DFT results

| compound | symmetry | theory | alloy formation energy referenced to the Fm-3m phases of copper and aluminum [meV per atom] |
|---|---|---|---|
| Al<sub>3</sub>Cu | Pm-3m | EAM (force field) | -120.1 |